Calculated properties

r²SCAN predicts that the (100) surface of Cs3(HSeO4)(SeO4) (P21/m) (ending in 2 Cs over 2 O) has an out-of-plane displacement of outer cesium atoms (positive away from the slab centre) of -0.20 Å.
r²SCAN+rVV10 gives the (010) surface of AgMnInTe3 (Cm) (ending in AgMnInTe3 over AgMnInTe3) an out-of-plane displacement of outer indium atoms (positive away from the slab centre) of -0.58 Å, an out-of-plane displacement of outer silver atoms (positive away from the slab centre) of -0.71 Å and an out-of-plane displacement of outer manganese atoms (positive away from the slab centre) of -0.91 Å.
r²SCAN gives the (30-1) surface of Cu2B2SeS3 (C2) (ending in S over Cu) an out-of-plane displacement of outer sulfur atoms (positive away from the slab centre) of 0.20 Å.
r²SCAN predicts that the (0001) surface of TmCd2 (P6/mmm) (ending in half a plane of Tm over 2 Cd) has an out-of-plane displacement of outer thulium atoms (positive away from the slab centre) of -0.34 Å.
r²SCAN predicts that a (110)-oriented Hf$_{2}$NZr surface (Cmmm) (outermost layer a half layer of Zr, subsurface Hf) has an out-of-plane displacement of outer zirconium atoms (positive away from the slab centre) of -0.31 Å.
r²SCAN predicts that a (130)-oriented InNZr$_{3}$ surface (Cmcm) (outermost layer In, subsurface 3 Zr) has an out-of-plane displacement of outer indium atoms (positive away from the slab centre) of 0.07 Å.
r²SCAN predicts that a (103)-oriented alpha-P$_{2}$Zn surface (outermost layer P, subsurface Zn) has an out-of-plane displacement of outer phosphorus atoms (positive away from the slab centre) of 0.24 Å.
r²SCAN gives a (001)-oriented NiSiZr surface (Pnma) (outermost layer Zr, subsurface Si) an out-of-plane displacement of outer zirconium atoms (positive away from the slab centre) of -0.12 Å.
r²SCAN gives a (111)-oriented Cu surface (outermost layer Cu, subsurface Cu) an out-of-plane displacement of outer copper atoms (positive away from the slab centre) of -0.01 Å.
r²SCAN+U predicts that the (01-12) surface of BaNiF6 (R-3m) (ending in F over 2 F) has an out-of-plane displacement of outer fluorine atoms (positive away from the slab centre) of -0.04 Å.
r²SCAN gives the (001) surface of CaPdF4 (I4/mcm) (ending in half a plane of Pd over 2 F) an out-of-plane displacement of outer palladium atoms (positive away from the slab centre) of -1.09 Å.
r²SCAN gives the (001) surface of Ba2Si3O8 (P21) (ending in O over Ba) an out-of-plane displacement of outer oxygen atoms (positive away from the slab centre) of -0.13 Å.